DFT results

Within DFT-HSE06, monoclinic FeCo3Si2 (space group C2/m, no. 12) (pressurized to 10 GPa) (remark: doubtful) is found to have a mean atomic volume of 10 Å³ per atom.
orthorhombic Sc2Ni2Zn (space group Immm, no. 71) (ε_biax = -1.5% in the (010) plane) was studied in DFT-PBEsol, where its mean atomic volume equals 15 Å³ per atom.
Within DFT-r2SCAN, In4GaAs5 (space group I-4) is found to have a mean atomic volume of 27 Å³ per atom.
YSc7N8 (space group R-3m) was studied in SevenNet-0 (machine-learned potential), where its mean atomic volume equals 12 Å³ per atom.